With r²SCAN, we obtain for LaSc4Zn5 (P4/mmm, tetragonal) a mean interband ε2 from 800 to 2500 nm of 21.

With r²SCAN, we obtain for B2BaO6Ru (R-3c, rhombohedral) a field gradient Vzz (O) of 8.02 ×10²¹ V/m², a field gradient's asymmetry (O) of 0.68, a quadrupole coupling size (O) of 4.97 MHz and a highest NQR line (O) of 1.39 MHz.

With r²SCAN+rVV10, we obtain for PSe3TeY (P-1, triclinic) an elastic constant (C44) of 5.7 GPa, an elastic constant (C55) of 15.4 GPa, an elastic constant (C66) of 8.5 GPa, an elastic constant (C14) of 0.8 GPa, an elastic constant (C15) of -6.7 GPa and an elastic constant (C16) of -5.3 GPa.

With r²SCAN, we obtain for BCaPt4 (P6/mmm, hexagonal) a unscreened plasma energy of free electrons of 4.49 eV, a least unscreened plasma energy over polarisations of 4.01 eV, a lowest plasmon of 19.77 eV, a plasmonic quality −ε1/ε2 at 633 nm of 0.23, a sunlight absorbed by an opaque piece of 39 % and a daylight through a 10 nm film of 26 %.

Calculations on Br6HgNpRb2 (R-3, rhombohedral) with r²SCAN+rVV10 yield a distance to the next valence band of its spin of 0.06 eV.

Calculations on calcium orthostannate (Ca2SnO4) (Imma, orthorhombic) with r²SCAN yield an elastic constant (C11) of 203 GPa, an elastic constant (C12) of 59.6 GPa, an elastic constant (C13) of 88.6 GPa, an elastic constant (C22) of 159 GPa, an elastic constant (C23) of 106 GPa and an elastic constant (C33) of 167 GPa.

Calculations on MgRh4Zn8 (I4/mmm) with r²SCAN yield a states at the Fermi level per eV per atom of its element (Rh 4d) of 0.38 and a states at the Fermi level per eV per atom of its element (Zn 3d) of 0.010.

With r²SCAN, we obtain for Pd5Zn (R32) a mean Bader charge (Pd) of -0.12 e and a mean Bader charge (Zn) of 0.59 e.

With r²SCAN, we obtain for Zr3RuB7 (Cmcm) a plasma frequency of 3.45 eV, a rms Fermi velocity of 3.85 ×10⁵ m/s, a resistivity times mean free path of 17.1 ×10⁻¹⁶ Ω m², a lowest plasma frequency of 3.17 eV, a highest plasma frequency of 3.63 eV and a resistivity times mean free path along best axis of 15.4 ×10⁻¹⁶ Ω m².

Calculations on Sc4SbN2S (P-6m2) with r²SCAN yield a formation energy of -1.76 eV/atom.

Calculations on Al3IrPt2 (P4/mmm, tetragonal) with r²SCAN yield a colour CIELAB (L*) of 73, a colour CIELAB (a*) of 2, a colour CIELAB (b*) of 0.00 and a colour CIELAB (C*) of 2.

With r²SCAN+rVV10, we obtain for C10H10Cl2CoN2O2 (C2/c, monoclinic) an energy above hull of 202 meV/atom, a cohesive energy of 4.89 eV/atom and a density of 1.83 g/cm³.

With r²SCAN+rVV10, we obtain for CsKO (R3m, rhombohedral) an energy above hull of 46 meV/atom, a cohesive energy of 2.67 eV/atom and a density of 3.87 g/cm³.

With r²SCAN, we obtain for AgIn5Sn (C2/c, monoclinic) a mean Bader basin volume (Ag) of 21.0 Å³, a mean Bader basin volume (In) of 25.9 Å³ and a mean Bader basin volume (Sn) of 28.1 Å³.

Calculations on GaNbTi (P6_3/mmc, hexagonal) with r²SCAN yield a field gradient Vzz (Ti) of 3.14 ×10²¹ V/m², a field gradient's asymmetry (Ti) of 0.00, a quadrupole coupling size (Ti) of 18.8 MHz, a highest NQR line (Ti) of 4.02 MHz, a field gradient Vzz (Nb) of 3.21 ×10²¹ V/m² and a field gradient's asymmetry (Nb) of 0.00.

With r²SCAN, we obtain for IrMoNb6 (Amm2, orthorhombic) a shear modulus of 78.1 GPa, a Young's modulus of 209 GPa, a Poisson ratio of 0.34, a density of 10.3 g/cm³, a hydrostatic bulk modulus of 215 GPa and a universal anisotropy index of 0.50.

With r²SCAN, we obtain for Ag9Al2In (P4/mmm, tetragonal) a permittivity at 633 nm (ε1) of -19 and a permittivity at 633 nm (ε2) of 11.

With r²SCAN, we obtain for GaMg3Pd (Pm, monoclinic) an electrons per atom (filled shells, Pd 4d) of 9.6, a band centre from the Fermi level (filled shells, Pd 4d) of -3.38 eV, an electrons per atom (filled shells, Ga 4s) of 1.4, a band centre from the Fermi level (filled shells, Ga 4s) of -6.44 eV, an electrons per atom (filled shells, Ga 4p) of 3.1 and a band centre from the Fermi level (filled shells, Ga 4p) of -2.96 eV.

With r²SCAN, we obtain for Co2Cu (P-3m1, trigonal) a formation energy of 0.09 eV/atom.

With r²SCAN+rVV10, we obtain for AuLaSrTe3 (P2_1/m, monoclinic) a mean Bader basin volume (Sr) of 20.7 Å³, a mean Bader basin volume (La) of 22.8 Å³, a mean Bader basin volume (Au) of 25.2 Å³ and a mean Bader basin volume (Te) of 43.6 Å³.

Calculations on GaHf4P (P4/mcc, tetragonal) with r²SCAN yield a nearest neighbours (Ga–Ga) of 2.62 Å, a nearest neighbours (P–P) of 2.62 Å and a nearest neighbours (Hf–P) of 2.74 Å.

Calculations on Mg4O5V (I4/m, tetragonal) with r²SCAN+U yield an electron effective mass of 0.38 m_e.

With r²SCAN+rVV10, we obtain for Bi2Cs2InK (Ibam, orthorhombic) a formation energy of -0.56 eV/atom.

With r²SCAN, we obtain for IrRu (P-6m2, hexagonal) a unscreened plasma energy of free electrons of 8.22 eV, a least unscreened plasma energy over polarisations of 8.09 eV, a sunlight absorbed by an opaque piece of 27 %, a daylight through a 10 nm film of 7 %, a width of hyperbolic range of 0.00 eV and a mean interband ε2 from 800 to 2500 nm of 53.